DFT results

When the gas-phase reaction Al(N(CH3)2)2(CH3O) → Al(N(CH3)2)(CH3O) + N(CH3)2 is calculated with r²SCAN+rVV10//PBE0-D3(BJ) (remark: not checked against measurements), the reaction enthalpy at 298 K is 347.8 kJ/mol.

We ran ωB97M(2)//PBE0-D3(BJ) on the gas-phase reaction SiH3(NEtMe) → SiH4 + MeN=CHMe (remark: not checked against measurements) and found that its reaction enthalpy at 298 K is 115.0 kJ/mol.

When the gas-phase abstraction SnCl4 + H → SnCl3 + HCl is calculated with PW6B95-D3(BJ)//ωB97X-D3(BJ), the enthalpy of reaction at 298 K is -91.5 kJ/mol.

When the gas-phase reaction BH2Br → BBr + H2 is calculated with optB88-vdW//PBE0-D3(BJ) (remark: not checked against measurements), the reaction enthalpy at 298 K is 268.7 kJ/mol.

We ran CCSD(T)//PBE0-D3(BJ) on the gas-phase reaction TaBr4 → TaBr3 + Br (remark: not checked against measurements; a ground state's spin is unsure) and found that its reaction enthalpy at 298 K is 367.8 kJ/mol.

We ran r²SCAN-D4//PBE0-D3(BJ) on the gas-phase reaction Ta(NEt)Et3 → Ta(NEt)HEt2 + C2H4 (remark: not checked against measurements) and found that its reaction enthalpy at 298 K is 126.6 kJ/mol.

We ran PBE0-D3(BJ)//ωB97X-D3(BJ) on the gas-phase oxygen transfer Pt(CH3)2(cod) + N2O → PtO(CH3)2(cod) + N2 (cod: 1,5-cyclooctadiene) (remark: the same calculation in ωB97M-V missed its lab check on transition metals' reaction enthalpies; a species has a lower, rearranged form) and found that its enthalpy of reaction at 298 K is 82.2 kJ/mol.

When the gas-phase reaction SiH2(NEt2)2 + H2O → SiH(NEt2)2(OH) + H2 is calculated with PBE0-D3(BJ), the reaction enthalpy at 298 K is -94.2 kJ/mol and the ΔS of reaction at T = 298 K and p = 1 bar is -34 J/(mol K).

We ran r²SCAN-D4//PBE0-D3(BJ) on the gas-phase reaction AlH3 → AlH2 + H (remark: not checked against measurements) and found that its reaction enthalpy at 298 K is 337.1 kJ/mol.

When the gas-phase reaction RhCl(CO)2 → RhCl(CO) + CO is calculated with rev-vdW-DF2//PBE0-D3(BJ) (remark: not checked against measurements; spin-orbit coupling is treated only roughly), the reaction enthalpy at 298 K is 259.4 kJ/mol.

We ran rev-vdW-DF2//PBE0-D3(BJ) on the gas-phase reaction Al(N(CH3)2)(C2H5)2 → Al(N(CH3)2)(C2H5)(CH2) + CH3 (remark: not checked against measurements) and found that its reaction enthalpy at 298 K is 336.4 kJ/mol.

We ran ωB97M(2)//PBE0-D3(BJ) on the gas-phase reaction Ni(CH2CHCH2)Cp → Ni + cyclo[CH(CH2CHCH2)CHCHCHCH] (remark: not checked against measurements; far from the other functionals; a ground state's spin is unsure) and found that its reaction enthalpy at 298 K is 507.0 kJ/mol.

We ran PBE0-D3(BJ) on the gas-phase reaction CoCp(chd) + H2 → CoH(chd) + CpH (chd: 1,3-cyclohexadiene) (remark: not checked against measurements) and found that its reaction enthalpy at 298 K is 182.3 kJ/mol and its ΔS of reaction at T = 298 K and p = 1 bar is 84 J/(mol K).

We ran r²SCAN-D4//ωB97X-D3(BJ) on the gas-phase reaction HfCpCl3 + SiH3NHSiH3 → Hf(N(SiH3)2)Cl3 + CpH (second reactant: a molecular model of an imide bridge; surface modeled: silicon nitride) (remark: not checked against measurements) and found that its enthalpy of reaction at 298 K is 68.8 kJ/mol.

When the gas-phase reaction Te(NEt2)2 + NH3 → Te(NH2)(NEt2) + HNEt2 is calculated with ωB97M-V//PBE0-D3(BJ) (remark: not checked against measurements), the reaction enthalpy at 298 K is 5.9 kJ/mol, the free energy change ΔG for the reaction at 298 K, 1 bar is -6 kJ/mol, the free energy change ΔG for the reaction at 500 K, 1 bar is -15 kJ/mol and the free energy change ΔG for the reaction at 700 K, 1 bar is -25 kJ/mol.

We ran PBE0-D3(BJ)//ωB97X-D3(BJ) on the gas-phase protolysis MoH2Cp2 + CH3OH → MoH2(CH3O)Cp + CpH (remark: the same calculation in ωB97M-V missed its lab check on transition metals' reaction enthalpies) and found that its enthalpy of reaction at 298 K is 149.0 kJ/mol.